Computed values

compound & space group & case & theory & E_f [eV atom⁻¹] \\
\hline
Sr2FeRuO4 & I4/mmm & - & r2SCAN & -2.05 \\
cryolite-type MnNa3F6 & - & - & r²SCAN+U & -2.95 \\
Hg2TlBr5 & P2_1/m, #11 & - & r²SCAN+rVV10 & -0.63 \\
HgTl2Se4 & I-42d, #122 & - & r²SCAN+rVV10 & -0.17 \\
Hg3Te2Cl2 & I2_13, #199 & - & PBE & -0.43 \\
FeF4 & I4/mmm, #139 & - & r2SCAN & -2.18 \\
Fe2Mn2Se5 & P-4, #81 & - & r2SCAN & -0.60 \\
Rb7Mn4F18 & R3m & - & r²SCAN+U & -2.95 \\
antiperovskite GaCr3N & Pm-3m, #221 & without spin polarization & r2SCAN & -0.11 \\
RhO2H & Pnnm, #58 & - & r2SCAN & -1.02 \\
HgPbF6 & R-3, #148 & - & r²SCAN+rVV10 & -1.93 \\
K3NiO3 & C2/m & - & r2SCAN & -1.35 \\
BaP2F12 & Pa-3, #205 & - & r²SCAN+rVV10 & -3.20 \\
Be2Ir & P-62m, #189 & - & r2SCAN & -0.57 \\
BaCrI4 & I41md & - & PBE & -0.98 \\
Mo3Li4O8 & R3m, #160 & - & PBE & -2.03 \\